compound; symmetry; functional; formation energy [eV per atom]; observed
Lu3ScIn4; I4/mmm; DFT (PBEsol); -0.5; -
Na3PO4; I-42m; RPA@r²SCAN; -2.4; Na3PO4 (tetragonal, P-421c): formation enthalpy = -1917 kJ/mol, or -2.484 eV/atom (298 K)
rhombohedral Al3Ga2As5; R3m; DFT (r2SCAN); -0.6; -
LiAuS; Cmcm; DFT (LDA); -0.7; -
tetragonal TiMoAu; P4/nmm; SCAN; -0.4; -
SbSeBr; P21/m; rVV10; -0.6; -
trigonal LaYAl2In2; P-3m1; DFT (r2SCAN); -0.6; -
cubic perovskite cesium calcium chloride; -; DFT (PBEsol); -2.4; -